B2GP-PLYP-D3(BJ)//ωB97X-D3(BJ) gives the gas-phase dissociative ionization e⁻ + SiH2I → SiHI⁺ + H + 2 e⁻ (remark: not checked against measurements) a thermochemical reaction threshold ΔE(0 K) of 11.14 eV. CCSD(T)//ωB97X-D3(BJ) predicts that the dissociative attachment process e + OsF$_4$ → F⁻ + OsF$_3$ in the gas phase (remark: not checked against measurements; a ground state's spin is unsure) has a thermochemical reaction threshold ΔE(0 K) of 0.97 eV. B2GP-PLYP-D3(BJ)//ωB97X-D3(BJ) gives the gas-phase dissociative electron attachment e⁻ + Ru(Me-amd)2(CO)2 → Ru(Me-amd)2(CO)⁻ (rearranged) + CO (Me-amd: N,N'-dimethylacetamidinato) (remark: not checked against measurements) a thermochemical reaction threshold ΔE(0 K) of 1.01 eV. ωB97M-V//ωB97X-D3(BJ) predicts that the gas-phase dissociative ionization e⁻ + SnH(NMe2) → SnH⁺ + NMe2 + 2 e⁻ (remark: not checked against measurements) has a thermochemical reaction threshold ΔE(0 K) of 9.91 eV. r2SCAN-D4//ωB97X-D3(BJ) predicts that the gas-phase dissociative ionization e⁻ + GaMe2(SH) → GaMe2 + SH⁺ + 2 e⁻ (remark: not checked against measurements) has a thermochemical reaction threshold ΔE(0 K) of 14.12 eV. B2GP-PLYP-D3(BJ)//ωB97X-D3(BJ) predicts that the gas-phase ion-pair formation e⁻ + SiCl3(NHMe) → SiCl3⁻ + NHMe⁺ (rearranged) + e⁻ (remark: not checked against measurements) has a thermochemical reaction threshold ΔE(0 K) of 7.52 eV. CCSD(T)//ωB97X-D3(BJ) predicts that the O⁻ + PtF⁺ ion-pair channel of gas-phase PtOF under electron impact (remark: not checked against measurements; a ground state's spin is unsure) has a thermochemical reaction threshold ΔE(0 K) of 12.86 eV. ωB97M-V//ωB97X-D3(BJ) predicts that dissociative ionization of gaseous Si$_3$Cl$_8$ by electron impact to give rearranged SiCl$_3$SiClSiCl$_3$⁺, neutral Cl and 2 outgoing electrons (parent molecule: octachlorotrisilane) (remark: not checked against measurements) has a thermochemical reaction threshold ΔE(0 K) of 11.93 eV. ωB97M-V//ωB97X-D3(BJ) gives the gas-phase dissociative electron attachment e⁻ + BBr3(OMe2) → BBr2(OMe2) + Br⁻ (remark: not checked against measurements) a thermochemical reaction threshold ΔE(0 K) of 0.88 eV. r2SCAN-D4//ωB97X-D3(BJ) predicts that the gas-phase dissociative electron attachment e⁻ + Mo(CO)(PH3) → Mo(CO)⁻ + PH3 (remark: not checked against measurements; a ground state's spin is unsure; the neutral has a lower form) has a thermochemical reaction threshold ΔE(0 K) of 0.39 eV. B2GP-PLYP-D3(BJ)//ωB97X-D3(BJ) gives the Br⁻ + GeBr$_2$I⁺ ion-pair channel of gas-phase GeBr$_3$I under electron impact (remark: not checked against measurements) a thermochemical reaction threshold ΔE(0 K) of 7.65 eV. B2GP-PLYP-D3(BJ)//ωB97X-D3(BJ) gives the gas-phase dissociative ionization e⁻ + SiCpMe3 → SiMe3 + Cp⁺ + 2 e⁻ (remark: not checked against measurements) a thermochemical reaction threshold ΔE(0 K) of 11.44 eV.